Within r²SCAN+rVV10, yellow-phase RbSnI3 [Pnma] is found to have an average partial charge on rubidium by Bader partitioning of 0.84 e, an average partial charge on tin by Bader partitioning of 0.97 e and an average partial charge on iodine by Bader partitioning of -0.60 e.

Within DFT-r2SCAN, Mn2Pt5Zn [Pbam] is found to have a dNN(Pt–Zn) of 2.64 Å and a dNN(Mn–Pt) of 2.70 Å.

Within DFT-r2SCAN, LiPaNSe [R-3m] is found to have a net spin moment of 0.00 μB/atom.

Within DFT-r2SCAN, Ca2Au9Bi [R-3m] is found to have a (ρλ)_max (worst transport axis) of 29.8 ×10⁻¹⁶ Ω m².

Within DFT-r2SCAN, NpIr2Si2 [P4/nmm] is found to have a number of electrons in occupied 3p states per Si atom of 2.7 and an occupied Si 3p band center relative to the Fermi level of -4.26 eV.

Mn(H2SO4)2(HSO4)2 [P2_1/c] was studied in r²SCAN+U+rVV10, where its average atomic basin volume of manganese from Bader analysis equals 9.9 Å3, its average atomic basin volume of hydrogen from Bader analysis equals 1.3 Å3, its average atomic basin volume of sulfur from Bader analysis equals 3.5 Å3 and its average atomic basin volume of oxygen from Bader analysis equals 16.2 Å3.

Within r²SCAN+rVV10, C13H14O6 [P-1] is found to have a me* of 4.00 m_e.

Within DFT-r2SCAN, YTiP [P4/nmm] is found to have a logarithmic derivative of the magnetic moment with respect to volume of 1.47 and a K of 105 GPa.

K2NaBO3 [C2] was studied in r²SCAN + spin-orbit coupling, where its r²SCAN energy gap with spin-orbit interaction equals 3.58 eV.

Within DFT-r2SCAN, Sc3AuGe3 [C2/m] is found to have a (ρλ)_max (worst transport axis) of 42.7 ×10⁻¹⁶ Ω m².

K2LaAcS4 [P2/m] was studied in r²SCAN+rVV10, where its zz component of the La electric-field-gradient tensor in its principal axis system equals 5.43 ×10²¹ V/m², its lanthanum electric field gradient (EFG) asymmetry parameter equals 0.16, its La quadrupolar coupling magnitude equals 27.0 MHz, its frequency of the uppermost La NQR line equals 5.78 MHz, its zz component of the Ac electric-field-gradient tensor in its principal axis system equals 14.9 ×10²¹ V/m² and its actinium electric field gradient (EFG) asymmetry parameter equals 0.25.

Within DFT-r2SCAN, SrZnO2 (strontium zincate) [R-3m] is found to have a hole effective mass in the ab plane of 2.6 m_e and a hole effective mass along the c axis of 1.1 m_e.

Within DFT-r2SCAN, ScHf2Ni9 [P4/mmm] is found to have an average partial charge on scandium by Bader partitioning of 1.51 e, an average partial charge on hafnium by Bader partitioning of 1.59 e and an average partial charge on nickel by Bader partitioning of -0.52 e.

MnRhSn [P63/mmc] was studied in DFT-r2SCAN, where its zz component of the Sn electric-field-gradient tensor in its principal axis system equals 14.9 ×10²¹ V/m² and its tin electric field gradient (EFG) asymmetry parameter equals 0.00.

Within DFT-r2SCAN, Ti2NbMo [Cmcm] (remark: metallic, and in good metals electrons carry most of the heat) is found to have a K/μ of 4.59, a longitudinal speed of sound of 5.31 km/s, a S-wave velocity VS of 2.18 km/s, a Debye sound velocity vD of 2.47 km/s, a Debye temperature θD of 287 K and a glass limit of κ_lat of 0.82 W/mK.

Hf2Mn3Ni [R-3m] was studied in r²SCAN + spin-orbit coupling, where its magnetocrystalline anisotropy constant equals 5.80 MJ/m³, its magnetocrystalline anisotropy energy equals 0.84 meV per magnetic atom, its anisotropy field equals 15 T, its magnetic hardness parameter equals 2.77, its theoretical (BH)_max equals 189 kJ/m³ and its magnetic polarization J (spin only) equals 0.97 T.

Within DFT-r2SCAN, Zr8C3Bi2N3 [P-3m1] is found to have a second-order elastic constant C11 of 293 GPa, a second-order elastic constant C12 of 106 GPa, a second-order elastic constant C13 of 123 GPa, a second-order elastic constant C33 of 247 GPa, a second-order elastic constant C44 of 88.7 GPa and a second-order elastic constant C14 of -1.9 GPa.

Within DFT-r2SCAN, TiPt5Si [P4/mmm] is found to have an average partial charge on titanium by Bader partitioning of 1.72 e, an average partial charge on platinum by Bader partitioning of -0.65 e and an average partial charge on silicon by Bader partitioning of 1.51 e.

Ni2PtTe6 [C2/m] was studied in r²SCAN+rVV10, where its second-order elastic constant C11 equals 76.7 GPa, its second-order elastic constant C12 equals 25.8 GPa, its second-order elastic constant C13 equals 47.4 GPa, its second-order elastic constant C22 equals 146 GPa, its second-order elastic constant C23 equals 54.1 GPa and its second-order elastic constant C33 equals 96.2 GPa.

Within DFT-r2SCAN, NiPt2Ag [R3m] is found to have a volume of 14.8 Å^3/atom.

Within DFT-r2SCAN, RhAuIn2 [P4/mmm] is found to have a formation energy of -0.29 eV per atom.

CaZr2Ir2 [I4/mmm] was studied in DFT-r2SCAN, where its unscreened Drude ħω_p equals 3.84 eV, its lowest bare plasma energy over all polarisations equals 3.31 eV, its ħω of the lowest plasmon equals 13.20 eV, its solar-weighted absorptance of an optically thick sample equals 52 %, its T_lum (film thickness 10 nm) equals 33 % and its hyperbolic window width equals 0.00 eV.

Fe6Ge2C [P4/mmm] was studied in DFT-r2SCAN, where its density of states at the Fermi level equals 0.46 per eV per atom.

Within DFT-r2SCAN, Rb4NpPu3O12 [Immm] is found to have a calculated band gap including spin-orbit coupling of 0.63 eV.